DFT results

[HSE06 ΔSCF on r2SCAN geometries] β-Si3N4 [P63/m], Ti on Si's site next to a vacancy of N, charge +3, on the N site with 3 Si at 1.73 Å, atom: Si with 3 N at 1.66 Å, 2.4 Å from the defect (remark: such values missed their lab check; the frozen core may make Si's shifts 10 to 20% too large): binding-energy shift of the Si 2p photoemission peak from its position in the defect-free material = 2.20 eV
[PBEsol ΔSCF on HSE06 geometries] nitrided SiO2 on the polar faces of 4H-SiC, Si atom (bonded to 3 O at 1.61 to 1.63 Å and 1 Si at 2.46 Å; 1.5 Å from the defect's centre; 3.6 Å into the amorphous SiO2 from the interface at the C face (000-1) of 4H-SiC) at an O vacancy (charge 0; 2.3 Å into the amorphous SiO2 from the interface at the C face (000-1) of 4H-SiC) in a stack (remark: atoms' shifts narrowly missed their lab check; one small model of the interface; the frozen core made Si's shifts 12% too large in test molecules): Si 2p binding energy shift with respect to the same atom without the defect = -0.81 eV, Si 2p chemical shift due to initial-state effects, relative to the same atom in the defect-free system = -0.12 eV, ΔEB^final(Si 2p), screening term only, vs. the same atom without the defect = -0.69 eV
[HSE06 ΔSCF] La-doped HfO2/SiO2 gate stack on Si(001), Si atom (bonded to 1 F at 1.59 Å, 1 O at 1.64 Å and 2 Si at 2.36 Å; bonded to the added F; 0.5 Å into the Si from the Si/SiO2 interface at the channel's lower face) at a Si dangling bond (backed by two Si and one O) with added F (charge 0; 0.2 Å into the amorphous SiO2 from the Si/SiO2 interface at the channel's lower face) in a stack (remark: atoms' shifts narrowly missed their lab check; one small model of the interface; the frozen core made Si's shifts 12% too large in test molecules): Si 2p binding energy shift with respect to the same atom without the defect = 0.86 eV
[r2SCAN ΔSCF on HSE06 geometries] epi-Si0.75Ge0.25 on (001) Si with no strain relaxation, Si atom (bonded to 3 Si at 2.35 to 2.40 Å; 2.1 Å from the defect's centre; 7.6 Å into the Si from the other interface) at a Si vacancy (charge -1; spin moment 1 μB; 7.5 Å into the Si from the interface) in a stack (remark: atoms' shifts narrowly missed their lab check; one small model of the interface; the mean of any spin-split line; includes a move of the unpaired electrons, which photoemission may not show; the frozen core made Si's shifts 12% too large in test molecules): Si 2p binding energy shift with respect to the same atom without the defect = -0.99 eV
[PBEsol ΔSCF on HSE06 geometries] bilayer model 2 of a-SiO2 on top of a-InGaZnO4, Si atom (bonded to 3 O at 1.59 Å and 1 Cl at 2.12 Å; bonded to the added Cl; 1.8 Å into the amorphous SiO2 from the interface) at an O vacancy with added Cl (charge +1; 0.4 Å into the amorphous SiO2 from the interface) in a stack (remark: atoms' shifts narrowly missed their lab check; one small model of the interface; includes a wider rearrangement of the stack; the frozen core made Si's shifts 12% too large in test molecules): Si 2p binding energy shift with respect to the same atom without the defect = 0.75 eV, Si 2p chemical shift due to initial-state effects, relative to the same atom in the defect-free system = 0.87 eV, ΔEB^final(Si 2p), screening term only, vs. the same atom without the defect = -0.12 eV
[HSE06 ΔSCF] SiO2 on (111)-oriented Si, Si atom (bonded to 3 O at 1.62 to 1.64 Å and 1 Si at 2.45 Å; 1.3 Å from the defect's centre; 6.1 Å into the amorphous SiO2 from the other interface) at an O vacancy (charge 0; 5.6 Å into the amorphous SiO2 from the interface) in a stack (remark: atoms' shifts narrowly missed their lab check; one small model of the interface; the frozen core made Si's shifts 12% too large in test molecules; includes this model's interface dipole): Si 2p binding energy minus its mean over interior atoms of the silicon without the defect = 3.00 eV
[r2SCAN ΔSCF] 4H-SiC, Rh_{i} center, 4H polytype, charge -1, atom: Si with 4 C at 1.76 to 1.89 Å, 3.8 Å from the defect (remark: such values missed their lab check; the frozen core may make Si's shifts 10 to 20% too large): Si 2p XPS chemical shift vs. the equivalent site in the defect-free crystal = -0.72 eV, Si 2p XPS chemical shift vs. the mean of all silicon sites in the defect-free crystal = -0.70 eV, initial-state term of ΔEB(Si 2p) (defective minus perfect crystal, same site) = -0.69 eV, final-state term of the Si 2p CLS (referenced to the equivalent site in the defect-free bulk) = -0.03 eV
[r2SCAN ΔSCF on HSE06 geometries] SiO2/Si0.75Ge0.25(001) strained to Si, Si atom (bonded to 3 Si at 2.35 to 2.41 Å and 1 Ge at 2.58 Å; 3.6 Å from the defect's centre; 7.7 Å into the Si0.75Ge0.25 from the interface) at a Ge vacancy (charge 0; 7.7 Å into the Si0.75Ge0.25 from the interface) in a stack (remark: atoms' shifts narrowly missed their lab check; one small model of the interface; the alloy is an ordered stand-in; the frozen core made Si's shifts 12% too large in test molecules): ΔEB(Si 2p) with respect to the mean EB inside the Si0.75Ge0.25 without the defect = 0.04 eV